Simulation summary

With DFT (r2SCAN), we obtain for dilute-limit Bi incorporation in CoB [Pnma, orthorhombic] a solution energy of Bi on the B site of 9.38 eV, a ΔH_sol(Bi on B site) at saturation of 9.38 eV, a Bi_B defect relaxation volume ΔV_rel of 22.2 Å³ and a binding energy E_bind of the Bi–vacancy pair (Bi on the B sublattice) of 3.38 eV.
Calculations on a (10-1)-oriented Sr2SiS4 surface [P21/m, monoclinic] (atoms: as cut) with DFT (r2SCAN) yield an ionisation energy I at the semilocal level of 4.07 eV and an electron affinity (semilocal DFT) of 0.66 eV.
Calculations on Ra3SiO5 [I4/mcm, tetragonal] with DFT (r2SCAN) yield a density of 8.01 g/cc, a formation energy with respect to competing phases of -3 meV per atom and an atomization energy per atom of 5.61 eV/atom.
Calculations on Ag at an interstitial site (Ag(i)) in ordered Ge0.75Si0.25O2 [P3221, trigonal] with the study of a defect (r²SCAN, against HSE06's band edges) yield a mid-gap defect formation energy in the most favourable chemical-potential limit of 1.16 eV and an interstitial E_f at EF = Eg/2 (elemental chemical potential) of 1.16 eV.
Calculations on a (011)-oriented ThWSi2 surface [Pnma, orthorhombic] with r²SCAN+rVV10 yield an electron work function of 3.2 eV.
Calculations on Gd3Sn [Pm-3m] with DFT (r2SCAN) yield a density of 8.41 g/cc, a formation energy with respect to competing phases of 20 meV per atom, an atomization energy per atom of 4.36 eV/atom and a DOS at the Fermi level of 0.47 per eV per atom.
Calculations on HgBeSe2 [I-42d, tetragonal] with a fit to the RPA's screening (on r²SCAN's bands) yield a reciprocal screening length of 1.23 Å⁻¹.
With DFT (r2SCAN), we obtain for La2Ni4GaGe3 [P-4m2, tetragonal] a calculated E_gap of 0.0 eV.
With PET-MAD, on structures that it relaxed and DFT didn't, we obtain for a (001)-oriented Ba2CoO4 surface [Pnma, orthorhombic] (remark: on (001), next to O) an E_ads(dissociated H2, adjacent fragments, MLIP//MLIP) of 0.43 eV.
With DFT (r2SCAN), we obtain for KLaO2 [R-3m, rhombohedral] a magnetic moment of 0.0 μB/atom.
With DFT (r2SCAN), we obtain for TmMoO4 [P-1, triclinic] (remark: 4f moments left out) a magnetic moment of 0.0 μB/atom.
Calculations on a (10-12)-oriented CaIn2 surface [P63/mmc, hexagonal] with r²SCAN+rVV10 yield an E_surf of 0.9 J/m².
Calculations on MgZrBi [P4/nmm, tetragonal] with DFT (r2SCAN) yield a modulus of rigidity (G) of 37 GPa and an elastic modulus of 95 GPa.
Calculations on Sr3Sc4O9 [R3] with HSEsol yield a mean atomic volume of 13 Å3/atom.
With r²SCAN+rVV10, we obtain for AuNb2Se6 [C2/m] a K0 of 39 GPa.
With DFT (r2SCAN), we obtain for Er3PdGe3 [C2/m] a mean atomic volume of 21 Å3/atom.